DFT results

## cristobalite-type boron phosphate
PBEsol results
enthalpy of formation: -2.42 eV per atom

## orthorhombic NbMoTiVSi4 in Pmm2, no. 25, 2:2 superlattice
MACE-MPA-0 (machine-learned potential) results
enthalpy of formation: -0.32 eV per atom

## orthorhombic Cd2Sn2SSe2Te in Pmm2, no. 25, 2:2 superlattice
LDA results
enthalpy of formation: -0.37 eV per atom

## tetragonal EuIn2Si2 in P4mm, no. 99
PET-OMat-S (machine-learned potential) results
enthalpy of formation: 0.01 eV per atom

## BaPd2As2 in C2/m
PBEsol results
enthalpy of formation: -0.77 eV per atom

## hexagonal HfTiCN in P-6m2, no. 187, 2:2 superlattice
RPBE results
remark: doubtful: it includes the strain energy of another functional's geometry
enthalpy of formation: -1.01 eV per atom

## orthorhombic PdPtGe2 in Pmc2_1, no. 26
PBE results
remark: doubtful: it includes the strain energy of another functional's geometry
enthalpy of formation: -0.44 eV per atom

## Pt2NiPdGe4 in P21, 2 + 2 superlattice
optB88-vdW results
enthalpy of formation: -0.33 eV per atom

## CsCl-type LiAg in Pm-3m
r²SCAN results
enthalpy of formation: -0.16 eV per atom

## orthorhombic ZrVSiGe in Pmm2, no. 25
LDA results
enthalpy of formation: -0.38 eV per atom

## Sc2TaNbAuAg in Cm, 1 + 1 superlattice
r²SCAN results
remark: doubtful: it includes the strain energy of another functional's geometry
enthalpy of formation: -0.10 eV per atom

## ScGaAlBP4 in P1, 2 + 2 superlattice
PET-OMAD-S (machine-learned potential) results
enthalpy of formation: -0.38 eV per atom